DFT results

We ran WC on HfSc₃N₄ (Pm3̄m, No. 221) (+3% uniaxial deformation along [001], cell otherwise fixed) and found that its DOS within ~0.2 eV of EF is 0.152 states/eV per atom. We ran HSE06@PBE on PbZr3O4H6 (Fm-3m) (at 12 GPa) and found that its calculated electronic band gap is 2.65 eV. We ran PBEsol on a sheet of Hf4Se3S5 (+2.4% biaxial strain in its plane) (remark: doubtful) and found that its strain energy per atom is 11.02 meV/atom. We ran RPBE on spinel CdIn₂O₄ (-3% (110) biaxial strain) and found that its strain energy per atom is 15.85 meV/atom and its average of the two in-plane principal stresses (tension taken as positive) is -5.657 GPa.